crystal, system, functional, remark, "energy of molecular adsorption, with negative values meaning bound [eV]"
a-SiO2 with a surface OH coverage of 4.1 per nm², "(cyclopentadienyl)tris(dimethylamido)hafnium adsorbed on a full inhibitor layer of 1,2,4-triazole (bound by triazole + OH* → C2H2N3* + H2O; 3.4 per nm²), lateral cell area: 1.45 nm²", HSE06-D3(BJ)//r²SCAN+rVV10, not checked against measurements; one patch of a glass that a learned potential made; the slab has a lower form, -0.89